With r²SCAN on HSE06 geometries, we obtain for a pair made of a N substitutional on O and a Sr substitutional on La in hexagonal lanthanum sesquioxide (charge +3, spin 1/2, on the O site with 4 La at a mean 2.39 Å, about C1 symmetry, nucleus: La with 6 O at 2.36 to 2.60 Å and 1 N at 2.68 Å, 2.68 Å from the atom with the most spin, mean of 2 alike) (remark: the isotropic part lacks core polarization) a ¹³⁹La Fermi contact hyperfine coupling of -12.3 MHz and an anisotropic ¹³⁹La hyperfine coupling constant b (A∥ = a + 2b) of 1.25 MHz.